Simulation summary

Compound; Symmetry; System; Functional; Remark; Result; experiment
monoclinic Mg3CdZn3O7; No. 8; neutral interstitial O (O_i), 28-atom cell, from the pure elements; MS0; doubtful: it includes the strain energy of another functional's geometry; formation energy 1.1 eV; -
Y7Pd2S2; -; (010) film, about 15 Å thick (on the ordered crystal's own axes), with Bi for the outermost Y; r2SCAN; -; work function 4.4 eV; -
Mg2C3; Pnnm; (001) surface, 5.6 Å film; HISS; -; calculated band gap 1.7 eV; -
tetragonal NbW3Mo2; No. 123; -; LDA; -; density of states within about 0.4 eV of the Fermi level 0.495 states/eV per atom; -
trigonal CsAgZrF6; No. 149; neutral missing Cs atom (v_Cs), 54-atom cell, from the pure elements; r2SCAN; -; formation energy 5.9 eV; -
Sn2Ge3; C2/c; -; r2SCAN; -; density of states within about 0.4 eV of the Fermi level 0.078 states/eV per atom; -
NiCl2; P63mc; Sb substituting for Ni, 1 in 18; vdW-DF2; -; "net spin moment of the cell 33 μB; largest spin moment on one atom 1.447 μB"; -
tetragonal Mg2NiAg (1 1 0); No. 123; 15.2 Å film; mBEEF; doubtful: it includes the strain energy of another functional's geometry; surface energy 1.1 J/m2; -
orthorhombic SrTi2Nb2O6; No. 65; -; r2SCAN; -; calculated gap between filled and empty levels 0.000 eV; -
K5AuI4; I4/mmm; (110) surface, 13.9 Å film; LDA; doubtful: it includes the strain energy of another functional's geometry; surface energy 0.2 J/m2; -
orthorhombic PtPd14Bi; No. 38; neutral Pt on the Pd site (Pt_Pd) (site 7 of 7), 32-atom cell, from the pure elements; vdW-DF-C09; doubtful: it includes the strain energy of another functional's geometry; formation energy 0.0 eV; -
monoclinic Pd5Cu7; No. 12; -; r²SCAN+D3(BJ); -; formation energy -0.1 eV/atom; -
tetragonal Y4ScCu5 (1 1 0); No. 123; 9.6 Å film; HSE06; -; work function 3.2 eV; -
rhombohedral W4C3; No. 166; neutral interstitial C (C_i), 28-atom cell, C-rich; SevenNet-l3i5 (machine-learned potential); -; formation energy 0.3 eV; -
monoclinic ZrRuSi; No. 11; -; HSE06; -; calculated band gap 0.0 eV; ZrRuSi (Fe2P type, P-62m): band gap 0 eV (a metal, no gap)
trigonal FeCo3Ga2; No. 164; -; HISS; -; "density of states within about 0.4 eV of the Fermi level 0.442 states/eV per atom; spin polarisation near the Fermi level -48.34 %; largest spin moment on one atom 3.246 μB"; -